Computed values

At the r2SCAN level, Rb2SiTe3O12 [R-3m, No. 166] shows an electron effective mass for density of states calculations of 0.33 m₀, an effective conduction band density of states (300 K) of 4.8e+18 cm⁻³, an energy difference between the first and second conduction bands of 3.74 eV, a hole effective mass mp* of 4.6 m₀, a mdh* of 9.0 m₀ and an effective valence band density of states (300 K) of 6.8e+20 cm⁻³.